Crystal	Symmetry	System	Theory	Remark	Result
Hf2NiP	P-1	Se substituting for P, 1 in 8	DFT-r2SCAN	-	lattice constant a 3.578 Å; lattice constant b 5.169 Å; lattice constant c 7.429 Å; mean distance from the doped site to its 2 nearest neighbours 2.375 Å; change in volume per atom 0.696 %
Ag2In3 (100)	C2/m, no. 12	13.5 Å thick film	DFT-HSE06	-	work function 4.01 eV
LaPdAgSn2 (100)	P4/nmm, no. 129	4.6 Å thick film	DFT-PBEsol	-	density of states within about 0.2 eV of the Fermi level 0.746 states/eV per atom
ordered MgSi0.5Ge0.5PAs	C2, no. 5	-	DFT-PBEsol	doubtful: two programs disagree under PBEsol	mean electron effective mass 0.61 electron masses